r2SCAN+rVV10 run on pseudomorphic Zr overlayer on clean cubic TaN(100) (remark: this method missed its lab check on wetting; includes a change of the substrate itself; a soft, vacancy-free slab, unlike the real crystal) finished: energy per atom to add ML 3, referenced to strain-free bulk metal = -0.13 eV
DD-r2SCAN run on α-aluminum(III) oxide, (La_Al + Y_Al) complex, minimum-energy configuration at every charge state (remark: the supercell may bias an open shell's anisotropy; not checked against measurements) finished: dE_f/dε_∥ ((001) biaxial strain, tension positive, charge state +2, EF = E_VBM) = -894 meV/%, minimum ∂E_form/∂ε over orientations, uniaxial tension along [100] with lateral relaxation, charge state +2, Fermi level at Ev = -355 meV/%, max ∂E_form/∂ε for [100] uniaxial stress, tension positive, maximum taken over orientations, charge state q = +2, εF = VBM = -261 meV/%
r2SCAN on HSE06 geometries run on quartz (silicon(IV) oxide) (No. 154), (Ga_Si + Mg_Si) complex, charge 0, spin 1/2, about C1 symmetry, nucleus: O with 1 O at 1.33 Å and 1 Si at 1.72 Å, 1.33 Å from the atom with the most spin finished: quadrupolar coupling constant χ of oxygen-17 = -13.7 MHz, ∫(ρ↑ − ρ↓) dV over the atom's Voronoi cell = 0.324 electrons
r2SCAN meta-GGA run on a-InGaO (In:Ga = 1:2), O atom (bonded to 3 In and 1 Ga; 2.74 Å from the defect) at an O vacancy (charge 0; the missing O was bonded to 2 In and 2 Ga; nearest metals Ga at 1.5 Å, In at 1.8 Å, In at 2.2 Å, Ga at 2.5 Å and Ga at 3.7 Å) (remark: not checked against measurements; a learned potential made the glass; with the core hole its sign may differ) finished: initial-state O 1s core-level binding energy shift relative to the O average in the defect-free film = -0.04 eV, initial-state contribution to the O 1s binding energy shift, referenced to the same atom with no defect present = 0.28 eV
DFT (PBEsol) run on hydroxylated (001) face of monoclinic-phase HfO2 with bridge-bonded OH at an areal density of 7.6 nm⁻², band of the antisymmetric Hf-O stretch of O bonded to two Hf and Mo (mixed with the antisymmetric Mo-O stretch of O bonded to two Hf and Mo; the higher in wavenumber of 2 such; one mode per cell) at the reacting site after the step O-H* + O-MoO2Cl* → (O)2MoO2* + HCl (earlier: MoO2Cl2 binds at O-H and loses Cl as HCl), A_cell = 1.1 nm² (remark: the product may have lower forms) finished: avg. bond length (stretching bonds) = 2.104 Å
HISS run on HfO2/GaAs(110) interface with a nearby oxygen vacancy, 0.8 Å into the amorphous HfO2 from interface 1, the upper (110) face of GaAs against HfO2, at a site bonded to 1 Ga + 2 Hf (remark: one site in one model; one charge is only metastable; the same calculation in HSE06 missed its lab check) finished: thermodynamic charge transition level ε(+1/0) referenced to the GaAs valence band maximum = -0.12 eV
r2SCAN on HSE06 geometries run on HfZrO4 (Pc), C on O's site next to F on O's site, polar orthorhombic phase, Hf and Zr in alternate (001) planes, charge 0, spin 1/2, on the O site with 1 Hf and 2 Zr at a mean 2.11 Å and the O site with 2 Hf and 2 Zr at a mean 2.19 Å, about C1 symmetry, nucleus: C with 2 Hf at 2.15 to 2.26 Å and 2 Zr at 2.20 to 2.22 Å, part of the defect and with the most spin (remark: this charge is never the stable one) finished: ∫(ρ↑ − ρ↓) dV over the atom's Voronoi cell = 0.666 electrons
r2SCAN meta-GGA run on initially bare β-Si3N4(10-10), then modified (added HF: 0.8 per nm²), recoil ejection of SiF from the surface, kick along the outward normal to the group SiF as a whole, which has 3 Si-N bonds to the surface and whose Si lies 1.58 Å below the highest atom, 1.32 nm² cell at 0 K (remark: not checked against measurements) finished: single-point removal energy of neutral SiF with no geometry optimization = 12.45 eV
HSE06 hybrid DFT run on interstitial O near the interface of amorphous Al2O3 on amorphous SiO2, 5.5 Å into the amorphous SiO2 from interface 1, bonded to 2 Si at charge +1, bonded to 2 Si at charge -2 (remark: one site in one model; the defect moves or rebonds away from this site; this method missed its lab check) finished: isotropic O-17 hyperfine coupling constant of the atom with the largest spin density, charge state +1 = -51.9 MHz
ωB97M-V/SMD//B3LYP-D4 run on the third transition state in the aqueous cleavage of the Si-N bond of Si(NH2)3-N(SiH3)2 (a cluster model of silicon nitride) by H2O2 (keeping its O-O bond), 3 further explicit waters, etchant at 1 mol/L, associative path; at this point: Si-O forms and H transfer finished: Wiberg bond index of the Si–N bond to the leaving group = 0.65, IAO atomic charge at the Si centre = 1.69 e, partial charge on the leaving nitrogen from intrinsic atomic orbital analysis = -1.32 e, WBI of the forming Si–O bond = 0.21
HSE06//r2SCAN+rVV10 run on GaAs (110) surface, bare before adsorption, with 17.7 × 10¹⁴ O atoms/cm² adsorbed, removal of one surface atom as GaO(g), A = 1.35 nm² per surface cell (remark: not checked against measurements; a rebuilt layer, which a real surface needn't reach; an upper bound) finished: energy of removal at the most favourable site found, using surface ligands where any are needed = 6.08 eV
r2SCAN meta-GGA run on a-InGaO (In:Ga = 1:1), In atom (bonded to 6 O; 3.68 Å from the defect) at an O vacancy with one H 4.3 Å away (charge -1; as H on metal; the missing O was bonded to 1 In and 2 Ga; the metals nearest to the vacant site are Ga at 1.6 Å, Ga at 1.7 Å, In at 1.8 Å, Ga at 2.7 Å and Ga at 4.2 Å) (remark: such values missed their lab check, which had only other elements; a learned potential made the glass; metals trap two of the electrons, and in HSE06 such forms are almost never as stable as charge +1) finished: indium-115 quadrupolar coupling C_Q = 188 MHz, ηQ = 0.25
RPBE//rev-vdW-DF2 run on WCl6(ads) → WCl5(ads) + Cl(ads) on tetragonal WSi2(112) (Si termination, Cl precoverage 6.4 nm⁻²), lateral cell area: 1.24 nm² (remark: the layer has a lower arrangement that the search missed; the barrier may be too high, as the path starts above the reactants' lowest state; the surface itself rearranges; the layer rearranges into a higher form than its reference, and a lower one may exist; may include a further rebuilding of the surface; any barrier to entering the layer is left out) finished: transition-state energy relative to the gas-phase reactant = 1.39 eV
rev-vdW-DF2 with HSE06 band edges run on wurtzite cadmium monosulfide (No. 186), point defect Bi_Cd, μi = μi(pure element) for every species (remark: not checked against measurements) finished: energy of defect formation with the Fermi level at the gap centre = 1.09 eV, stable charge state q at midgap EF = 1 e
HSE06 on r2SCAN geometries run on amorphous phase of In-Ga-Zn-O with 1:3:2 cation stoichiometry, Ga atom (bonded to 5 O; 3.56 Å from the defect) at interstitial H (charge +1; as a hydroxyl; nearest metals Ga at 2.3 Å, Ga at 2.4 Å, Zn at 2.5 Å, Zn at 2.9 Å and Ga at 3.1 Å) (remark: such values missed their lab check; a learned potential made the glass; includes a lasting rearrangement of the glass) finished: ⁷¹Ga quadrupolar coupling constant C_Q = 10.8 MHz
transition-state theory with Eckart tunneling on r2SCAN-D4//ωB97X-D3(BJ) run on gas-phase reaction of WBr5 with HN(CH3)2 to form W(N(CH3)2)Br4 by proton transfer and HBr elimination (remark: the same calculation in ωB97M-V missed its lab check on rates; strong spin-orbit coupling is left out) finished: log10 rate constant (cm3 molecule-1 s-1, 100 °C, high-P limit) = -17.8, log10 rate constant (cm3 molecule-1 s-1, 200 °C, high-P limit) = -17.2, log10 rate constant (cm3 molecule-1 s-1, 300 °C, high-P limit) = -16.8, log10 rate constant (cm3 molecule-1 s-1, 400 °C, high-P limit) = -16.5
r2SCAN meta-GGA run on InSb (F-43m), cleavage on the (111) plane, cut between atomic planes 2.84 Å apart, with In outermost on one side and Sb on the other finished: tensile stress across the cleavage plane when rigidly opened by 0.15 Å = 5.06 GPa, tensile stress across the cleavage plane when rigidly opened by 0.3 Å = 7.84 GPa, tensile stress across the cleavage plane when rigidly opened by 0.45 Å = 9.21 GPa, tensile stress across the cleavage plane when rigidly opened by 0.6 Å = 9.69 GPa, tensile stress across the cleavage plane when rigidly opened by 0.64 Å = 9.71 GPa, tensile stress across the cleavage plane when rigidly opened by 0.8 Å = 9.48 GPa
r2SCAN meta-GGA run on amorphous phase of In-Ga-Zn-O with 1:4:1 cation stoichiometry, O atom (bonded to 2 Ga and 1 Zn; 2.84 Å from the defect) at interstitial H (charge -1; as a hydroxyl; nearest metals Ga at 2.5 Å, Ga at 2.7 Å, In at 2.7 Å, In at 2.7 Å and Zn at 2.8 Å) (remark: such values missed their lab check; a learned potential made the glass; metals trap two of the electrons, and in HSE06 such forms are almost never as stable as charge +1; includes a lasting rearrangement of the glass) finished: ¹⁷O QCC (C_Q) = 6.06 MHz, ηQ = 0.33
r2SCAN meta-GGA run on amorphous Ga-Zn oxide (Ga:Zn = 2:1), O atom (bonded to 3 Ga; 3.01 Å from the defect) at an O vacancy (charge 0; the missing O was bonded to 2 Ga and 1 Zn; nearest metals Ga at 1.5 Å, Ga at 1.5 Å, Zn at 2.3 Å, Ga at 2.9 Å and Ga at 3.3 Å) (remark: not checked against measurements; a learned potential made the glass; with the core hole its sign may differ) finished: initial-state O 1s core-level binding energy shift relative to the O average in the defect-free film = 0.06 eV, initial-state contribution to the O 1s binding energy shift, referenced to the same atom with no defect present = 0.12 eV
DD-PBE0 on HSE06 geometries run on InGaZnO4 (P2/m), W on Ga's site, Ga and Zn ordered in rows, charge +1, spin 1, about Cs symmetry, nucleus: Ga with 4 O at 1.88 to 1.90 Å, 3.19 Å from the atom with the most spin finished: ⁶⁹Ga quadrupole coupling constant = -9.07 MHz, ∫(ρ↑ − ρ↓) dV over the atom's Voronoi cell = 0.017 electrons
B3LYP-D4/C-PCM run on the first intermediate in the aqueous cleavage of the Si-O bond of Si(OH)2F-OSiH3 (a cluster model of SiO2) by water, 4 further explicit waters, in pure water, associative path; at this point: adduct finished: Si–O distance to the leaving group = 1.653 Å
DFT (PBEsol) run on Si(110) slab with H atoms on the remaining surface sites, band of the bend of SiH bonded to three Si (8 modes per cell) at the reacting site after the step BCl3(g) → BCl2* + Cl* (at two bonded surface atoms (bare Si and bare Si)), A_cell = 1.3 nm² (remark: not checked against measurements; the product may have lower forms; rough, from few k-points) finished: IR intensity per cell summed over both in-plane directions = 2000 km/mol
LAK on r2SCAN geometries run on amorphous phase of In-Ga-Zn-O with 1:1:2 cation stoichiometry, In atom (neighbours O at 2.02, 2.05, 2.12 and 2.15 Å; nearest metal Zn at 3.14 Å; 3.97 Å from the defect) at an O vacancy with one H 2.2 Å away (charge 0; as H on metal; the missing O was bonded to 2 Ga and 1 Zn; the metals nearest to the vacant site are Ga at 1.9 Å, Zn at 2.5 Å, Ga at 2.7 Å, Zn at 3.1 Å and Zn at 3.2 Å) (remark: a learned potential made the glass; this form is never the stable one in HSE06) finished: s-orbital spin population in the atom's PAW sphere = 0.001 electrons, l = 1 projected spin population in the atom's PAW augmentation sphere = 0.001 electrons, d-orbital spin population in the atom's PAW sphere = 0.000 electrons
r2SCAN+rVV10//rev-vdW-DF2 run on decomposition of adsorbed Hf(NH2)F2 to adsorbed HfF2 and adsorbed NH2 on Hf/N-terminated HfN(100) (remark: the same calculation in rev-vdW-DF2 missed its lab check) finished: activation energy (Ea) relative to the adsorbed reactant state = 1.14 eV